amorphous In-Ga-Zn oxide (In:Ga:Zn = 4:2:3), metal atom (of those within 4 Å) whose 1s level changes most at an O vacancy (charge +2) by LAK on r²SCAN geometries (remark: such values missed their lab check, which had only other elements; a learned potential made the glass; some sites include a lasting rearrangement of the glass) → ¹¹⁵In NMR quadrupolar coupling magnitude abs(C_Q), averaged over 11 In sites 240 MHz, minimum magnitude of the ¹¹⁵In quadrupolar coupling constant C_Q over 11 In sites 164 MHz, largest absolute ¹¹⁵In quadrupole coupling constant C_Q among 11 sites where the atom is In 358 MHz, site-to-site variation in the absolute ¹¹⁵In quadrupole coupling constant C_Q (1σ, 11 indium sites) 57 MHz, average absolute ¹¹⁵In quadrupole coupling constant C_Q for the 4 sites where In is bonded to 4 O 220 MHz, average absolute ¹¹⁵In quadrupole coupling constant C_Q for the 7 sites where In is bonded to 5 O 251 MHz
a-InGaO (In:Ga = 2:1), nearest metal to an H on metal at an O vacancy holding one H (charge +1) by HSE06 on r²SCAN geometries (remark: such values missed their lab check, which had only other elements; a learned potential made the glass; some sites include a lasting rearrangement of the glass) → ¹¹⁵In NMR quadrupolar coupling magnitude abs(C_Q), averaged over 10 In sites 172 MHz, minimum magnitude of the ¹¹⁵In quadrupolar coupling constant C_Q over 10 In sites 74 MHz, largest absolute ¹¹⁵In quadrupole coupling constant C_Q among 10 sites where the atom is In 302 MHz, site-to-site variation in the absolute ¹¹⁵In quadrupole coupling constant C_Q (1σ, 10 indium sites) 85 MHz, mean absolute value of C_Q(In-115) over the 3 sites bonded to 4 O plus 1 H 260 MHz, mean absolute value of C_Q(In-115) over the 5 sites bonded to 5 O plus 1 H 110 MHz
a-InGaZnO (In:Ga:Zn = 5:1:6), metal atom (of those within 4 Å) whose 1s level changes most at an O vacancy (charge +2) by LAK on r²SCAN geometries (remark: such values missed their lab check, which had only other elements; a learned potential made the glass; some sites aren't minima in HSE06; some sites include a lasting rearrangement of the glass) → ¹¹⁵In NMR quadrupolar coupling magnitude abs(C_Q), averaged over 14 In sites 285 MHz, minimum magnitude of the ¹¹⁵In quadrupolar coupling constant C_Q over 14 In sites 73 MHz, largest absolute ¹¹⁵In quadrupole coupling constant C_Q among 14 sites where the atom is In 583 MHz, site-to-site variation in the absolute ¹¹⁵In quadrupole coupling constant C_Q (1σ, 14 indium sites) 124 MHz, average absolute ¹¹⁵In quadrupole coupling constant C_Q for the 7 sites where In is bonded to 4 O 330 MHz, average absolute ¹¹⁵In quadrupole coupling constant C_Q for the 6 sites where In is bonded to 5 O 238 MHz
a-InGaO (In:Ga = 1:1), nearest metal to an H on metal at interstitial H (charge -1) by DFT (r2SCAN) (remark: such values missed their lab check, which had only other elements; a learned potential made the glass; some sites include a lasting rearrangement of the glass; most sites probably have a lower form) → ¹¹⁵In NMR quadrupolar coupling magnitude abs(C_Q), averaged over 12 In sites 277 MHz, minimum magnitude of the ¹¹⁵In quadrupolar coupling constant C_Q over 12 In sites 174 MHz, largest absolute ¹¹⁵In quadrupole coupling constant C_Q among 12 sites where the atom is In 448 MHz, site-to-site variation in the absolute ¹¹⁵In quadrupole coupling constant C_Q (1σ, 12 indium sites) 89 MHz, mean absolute value of C_Q(In-115) over the 4 sites bonded to 4 O plus 1 H 230 MHz, mean absolute value of C_Q(In-115) over the 6 sites bonded to 5 O plus 1 H 258 MHz